YTaRu4SnGe [P4/mmm, No. 123]
functional: r2SCAN
formation energy from the elements: -0.5 eV atom⁻¹

Mg3MoAs2S2 [P6_3/mmc, No. 194]
functional: r2SCAN
formation energy from the elements: -1.1 eV atom⁻¹

Pr4BiPdTe3 [R3m]
functional: r²SCAN+rVV10
formation energy from the elements: -1.4 eV atom⁻¹

Ga7BN8 [Cm]
functional: r2SCAN
formation energy from the elements: -0.6 eV atom⁻¹